{"formula": "C-type Sc2O3", "case": "aluminum atom occupying a scandium lattice site, charge state +1, C1 symmetry", "xc": "HSE06 at r2SCAN's lattice", "d_min(Al–O) at the defect [Å]": 1.817}